First-principles data

W2Al (P42/mnm, no. 136), +1% (110) biaxial strain, out-of-plane dimension fixed by GGA-PBE => D(E) averaged from about 0.4 eV below to about 0.4 eV above E_F 0.548 states/eV per atom, strain energy 5.256 meV atom⁻¹, average in-plane stress (σ_xx + σ_yy)/2 (tensile > 0) 5.298 GPa